| crystal | case | method | remark | result |
|---|---|---|---|---|
| HF-assisted hydrolysis of the Si-F bond of Si(SiH3)3-F (cluster model of halogen-etched Si) in water | 3 extra explicit H2O, [etchant] = 1 M, associative pathway | DLPNO-CCSD(T)/CBS//B3LYP-D4 plus ωB97M-V/SMD solvation | this method missed its lab check; no saddle was found, so a constrained structure stands in for it | ΔG of TS1 for Si-O bond formation at 25 °C with respect to the separate reactants 56.5 kJ mol⁻¹ |
| the aqueous oxidation of the Si-Si bond of SiH(OSiH3)2-SiH3 (a cluster model of silicon's native oxide) by HO2⁻ | 3 further explicit waters, etchant at 1 mol/L, multistep oxidation | LC-ωPBE-D3(BJ)/SMD//B3LYP-D4 | this method missed its lab check; no saddle was found, so a constrained structure stands in for it; in ωB97M-V/SMD it lies below a neighboring minimum, so is no barrier from that side | ΔG of TS1 for Si-O bond formation at 25 °C with respect to the separate reactants 19.7 kJ mol⁻¹ |
| Si-H bond oxidation by H2O2 in water (SiGe cluster model Si(GeH3)(OH)2-H) | 3 extra explicit H2O, [etchant] = 1 M, multistep oxidation pathway | ωB97M-V/C-PCM//B3LYP-D4 | this method missed its lab check; in ωB97M-V/SMD it lies below a neighboring minimum, so is no barrier from that side | Gibbs free energy difference ΔG at 25 °C of transition state 1 (Si-O formation accompanied by H transfer) with respect to the sum of the isolated reactants 69.8 kJ mol⁻¹ |
| Si-O scission by HOAc (aqueous, SiO2 modeled as the cluster Si(OH)F2-OSiH3) | 3 extra explicit H2O, [etchant] = 1 M, associative pathway | ωB97M-V/SMD//B3LYP-D4 | this method missed its lab check; in ωB97M-V/SMD it lies below a neighboring minimum, so is no barrier from that side | ΔG of TS1 for Si-O bond formation at 25 °C with respect to the separate reactants 32.2 kJ mol⁻¹ |